First-principles data

RhPt2 [P-3m1]
functional: r²SCAN, intrinsic part, bands filled at 300 K
unconventional spin Hall conductivity (r²SCAN, spin polarisation along the spin flow): 324 ħ/e S/cm
spin Hall conductivity σSH from the r2SCAN meta-GGA: 1942 ħ/e S/cm

nickel hexacyanoplatinate (NiPt(CN)6) [Fm-3m, #225]
functional: r²SCAN
shear elastic modulus: 18 GPa
elastic modulus: 50 GPa

TiHgCu2S4(212) slab [P-42m, #111]
functional: r²SCAN
remark: may be polar
surface energy per unit area: 0.51 J m⁻²

tenorite (cupric oxide)
functional: r²SCAN+U with independent particles and r²SCAN+U's gap, where absorption reaches 1 per μm
remark: by direct transitions alone, 0.86 eV above the indirect gap
photon energy at which the absorption coefficient reaches 1 μm⁻¹: 1.76 eV

pseudobrookite-type trititanium pentoxide
functional: r²SCAN
largest local moment: 0.52 μB
Js: 0.25 T
absolute spin polarisation at the Fermi level: 100 %
lowest energy among non-FM spin configurations, referenced to FM: 5 meV per magnetic atom

Hf2PrF11 [Ibam, #72]
functional: HSE
remark: 4f levels left out
calculated bandgap: 8.92 eV

In5RbTe8 [I-4m2, #119], temperature: 300
functional: Boltzmann equation in r²SCAN+rVV10
orientation-averaged phonon thermal conductivity at room temperature from r²SCAN Boltzmann transport calculations: 0.30 W/m·K
minimum over directions of the lattice thermal conductivity κl at room temperature from r2SCAN Boltzmann transport: 0.27 W/m·K
ratio of κL in the most conductive direction to that in the least conductive at room temperature (Boltzmann transport, r²SCAN): 1.35
r2SCAN Boltzmann-equation mean phonon linewidth relative to frequency at room temperature: 7.89 %
relative coherence contribution to the lattice thermal conductivity at room temperature (BTE, r2SCAN): 35.87 %

Se5S [C2, #5], temperature: 600, bands: hse06, carriers: holes, doping: 19
functional: AMSET without the carriers' screening of phonons (r²SCAN's bands fitted to HSE06's, with spin-orbit coupling)
1/τ_POP (holes, pure crystal, 600 K): 40.3 per ps
S (AMSET, p = 10¹⁹ cm⁻³, T = 600 K): 487 uV/K

Cr3Fe2Bi3Pb4O16 [P3m1, #156]
functional: r²SCAN+U
density: 7.89 g/cc
E_hull (compound itself excluded from the hull): 121 meV atom⁻¹

ordered Ta0.5Nb0.5N(10-11) slab [P63/mmc, #194]
functional: r²SCAN
surface energy per unit area: 2.85 J m⁻²

Cu3Ga [Pm-3m], (211) surface
functional: r²SCAN
work function Φ: 4.61 eV

Cu3Au-type Pt3Hf
functional: Meep, on r²SCAN
WGP extinction ratio at 365 nm: 41.1 dB
wire grid polarizer transmission (365 nm): 65 %

Al9GaNiMgTl2F36 [P-1, #2]
functional: r²SCAN
volume: 12.3 Å3/atom

Na2NiTiO4 [Pbcm]
functional: r²SCAN+U
formation energy from the elements: -2.30 eV atom⁻¹

Fe4BiAc3O12 [R3, #146]
functional: a switching path (energies and Berry phases in r²SCAN+U)
intrinsic coercive field: 2.9 MV/cm

HgLi2SiTe4 [I-42m, #121], temperature: 600, bands: hse06, carriers: electrons, doping: 19
functional: AMSET without the carriers' screening of phonons (r²SCAN's bands fitted to HSE06's, with spin-orbit coupling)
AMSET thermopower at n = 10¹⁹ cm⁻³ and T = 600 K: -285 uV/K
n-type PF_max at 600 K calculated with AMSET: 10.4 μW/(cm K²)
AMSET power factor at 600 K and optimal electron doping along the most favourable axis: 12.8 μW/(cm K²)
n-type power factor anisotropy at 600 K (AMSET, best-axis peak over worst-axis value at the same doping): 2.3
ZT at optimal n-type doping (T = 600 K, assumed κL): 0.46